[r2SCAN+rVV10] MnSbClF4 (P-1): crystal density = 4.06 g cm⁻³, energy relative to competing phases = 39 meV atom⁻¹, energy of cohesion = 3.96 eV per atom
[r2SCAN meta-GGA] Zn2ScLiGe2 (#164): compression modulus = 76 GPa